Computed values

DFT (PBEsol) run on Ni3Sn-type Ni3In, iron incorporated on the nickel sublattice (Fe_Ni), 1 in every 18 substituted finished: density of states within about 0.4 eV of the Fermi level = 1.066 states/eV per atom, spin polarisation near the Fermi level = -22.48 %, net spin moment of the cell = 5.463 μB, largest spin moment on one atom = 2.784 μB
HSE06 hybrid DFT run on Cr3Si-type V3Ni, lead incorporated on the vanadium sublattice (Pb_V), 1 in every 24 substituted finished: density of states within about 0.4 eV of the Fermi level = 0.774 states/eV per atom
DFT (PBEsol) run on AgSn5 (Fmmm), neutral Sn vacancy (13-fold site), 24-atom cell finished: density of states within about 0.4 eV of the Fermi level = 0.462 states/eV per atom
MS0 run on phi-AgIn2 (I4/mcm), sodium incorporated on the indium sublattice (Na_In), 1 in every 16 substituted finished: density of states within about 0.4 eV of the Fermi level = 0.375 states/eV per atom
vdW-DF-cx run on face-centered cubic iridium, substitutional germanium (Ge_Ir), 1 in every 27 substituted finished: density of states within about 0.4 eV of the Fermi level = 0.941 states/eV per atom
r2SCAN meta-GGA run on Sr3Pt4Ga7 (P-1), neutral platinum-site vacancy (V_Pt) (5-fold site), 28-atom supercell finished: density of states within about 0.4 eV of the Fermi level = 0.407 states/eV per atom
WC run on beta-MoGe2 (I4/mmm) finished: density of states within about 0.4 eV of the Fermi level = 0.266 states/eV per atom
BEEF-vdW run on Sc3Au2Ga4 (C2/m), Ge substituting for Ga (next to 1 Au and 2 Ga), 1 in 16 finished: density of states within about 0.4 eV of the Fermi level = 0.497 states/eV per atom
r2SCAN-L run on Pd9ZnBi2 (P4/mmm), cadmium incorporated on the palladium sublattice (Cd_Pd) (site 4 of 4), 5.56% Cd doping finished: density of states within about 0.4 eV of the Fermi level = 0.397 states/eV per atom
DFT (PBEsol) run on MgScAu4Al2 (R-3m), neutral Au vacancy (next to 4 Al, 6 Au, 1 Mg and 3 Sc), 32-atom cell finished: density of states within about 0.4 eV of the Fermi level = 0.376 states/eV per atom
r2SCAN+rVV10 run on Ti5RuAlC3 (R3m), nitrogen incorporated on the carbon sublattice (N_C) (site 3 of 3), 1 in every 12 substituted finished: density of states within about 0.4 eV of the Fermi level = 0.440 states/eV per atom
r2SCAN+rVV10 run on CoCu5Sn6 (R-3) finished: density of states within about 0.4 eV of the Fermi level = 0.430 states/eV per atom
r2SCAN+SOC run on Zr2PtSi2 (P4/mbm), gold incorporated on the platinum sublattice (Au_Pt), 1 in every 6 substituted finished: density of states within about 0.4 eV of the Fermi level = 0.396 states/eV per atom
HSE06 hybrid DFT run on LaY3Te4 (Cmmm) finished: density of states within about 0.4 eV of the Fermi level = 0.527 states/eV per atom
r2SCAN meta-GGA run on NiPd7Cu2 (Amm2) finished: density of states within about 0.4 eV of the Fermi level = 1.028 states/eV per atom, spin polarisation near the Fermi level = -37.63 %, largest spin moment on one atom = 1.116 μB
EV93 run on La3Au3Al4Ga2 (Cm) finished: density of states within about 0.4 eV of the Fermi level = 0.514 states/eV per atom
r2SCAN+SOC run on MoPd6Zn (P4/mmm), neutral B interstitial, 32-atom cell finished: density of states within about 0.4 eV of the Fermi level = 0.531 states/eV per atom
DFT-LDA run on Ta3VIr2Co4 (Amm2) finished: density of states within about 0.4 eV of the Fermi level = 0.899 states/eV per atom
DFT (PBEsol) run on Ta5CN4 (P-6m2), fluorine incorporated on the nitrogen sublattice (F_N) (site 2 of 2), 1 in every 16 substituted finished: density of states within about 0.4 eV of the Fermi level = 0.240 states/eV per atom
HSE03 run on HfNb11 (C2/m) finished: density of states within about 0.4 eV of the Fermi level = 1.251 states/eV per atom
r2SCAN meta-GGA run on TiTaNb2Co8 (P-4m2), lead incorporated on the niobium sublattice (Pb_Nb), 1 in every 4 substituted finished: density of states within about 0.4 eV of the Fermi level = 1.067 states/eV per atom, spin polarisation near the Fermi level = -7.59 %, largest spin moment on one atom = 1.428 μB
DFT (PBEsol) run on Ti3TaRu2 (P4/mmm), molybdenum incorporated on the tantalum sublattice (Mo_Ta), 1 in every 4 substituted finished: density of states within about 0.4 eV of the Fermi level = 0.664 states/eV per atom
DFT (PBEsol) run on Sr3Ti2O6 (I4/mmm) finished: density of states within about 0.4 eV of the Fermi level = 0.372 states/eV per atom
HSE06 hybrid DFT run on lead dioxide (Pnma), rhenium incorporated on the lead sublattice (Re_Pb), 1 in every 8 substituted finished: density of states within about 0.4 eV of the Fermi level = 0.064 states/eV per atom
HSE06 hybrid DFT run on Sc2CoNiGa10 (P4/mmm), neutral gallium-site vacancy (V_Ga) (next to 8 Ga and 4 Sc), 28-atom supercell finished: density of states within about 0.4 eV of the Fermi level = 0.266 states/eV per atom
DFT (PBEsol) run on uranium trisilicide (Pm-3m), gadolinium incorporated on the uranium sublattice (Gd_U), 1 in every 8 substituted finished: density of states within about 0.4 eV of the Fermi level = 0.808 states/eV per atom, spin polarisation near the Fermi level = -0.03 %, net spin moment of the cell = 6.867 μB, largest spin moment on one atom = 6.786 μB
HSE03 run on MnAu5Zn2 (Pbam), neutral gold-site vacancy (V_Au) (site 1 of 3), 32-atom supercell finished: density of states within about 0.4 eV of the Fermi level = 0.271 states/eV per atom, spin polarisation near the Fermi level = -7.63 %, net spin moment of the cell = 18.08 μB, largest spin moment on one atom = 4.485 μB
TPSS run on Al4N3P (P3m1) finished: density of states within about 0.4 eV of the Fermi level = 0.056 states/eV per atom
SCAN run on MgIrCuAl (F-43m), palladium incorporated on the iridium sublattice (Pd_Ir), 1 in every 8 substituted (remark: doubtful) finished: density of states within about 0.4 eV of the Fermi level = 0.355 states/eV per atom
DFT-LDA run on InB2P2As (P3m1), Ge substituting for As, 1 in 4 finished: density of states within about 0.4 eV of the Fermi level = 0.126 states/eV per atom
HSEsol run on FePt2Ni (P4/mmm), cadmium incorporated on the nickel sublattice (Cd_Ni), 25% Cd doping finished: density of states within about 0.4 eV of the Fermi level = 0.315 states/eV per atom, spin polarisation near the Fermi level = -40.31 %, net spin moment of the cell = 20.75 μB, largest spin moment on one atom = 3.720 μB
HSE06 hybrid DFT run on indium antimonide-IV (Cmcm), bismuth incorporated on the indium sublattice (Bi_In) (site 2 of 2), 1 in every 12 substituted finished: density of states within about 0.4 eV of the Fermi level = 0.312 states/eV per atom